DFT results

Q: What does r²SCAN give for NiGaSn (F4̄3m)?
A: The G is 45 GPa and the elastic modulus (E) is 118 GPa.

Q: What does r²SCAN give for Ru₁₄B₉ (P6₃/mmc)?
A: The G is 188 GPa and the elastic modulus (E) is 472 GPa.

Q: What does r2SCAN+rVV10 give for AgGaP₂S₆ (P2₁)?
A: The G is 17 GPa and the elastic modulus (E) is 45 GPa.

Q: What does r²SCAN give for Mo₆CdB₆ (I4̄m2)?
A: The G is 136 GPa and the elastic modulus (E) is 339 GPa.

Q: What does r2SCAN+U give for Ba6Mo5O20(BO3) (P-1)?
A: The G is 22 GPa and the elastic modulus (E) is 58 GPa.

Q: What does r²SCAN give for MnFeAs (P6̄2m)?
A: The G is 48 GPa and the elastic modulus (E) is 121 GPa.

Task: estimate the r²SCAN result for Ti₄MoN₅ (I4/m).
Answer: G 174 GPa and elastic modulus (E) 440 GPa

Task: estimate the r²SCAN result for Mg₂FeTi₃N₆ (Imma).
Answer: G 164 GPa and elastic modulus (E) 397 GPa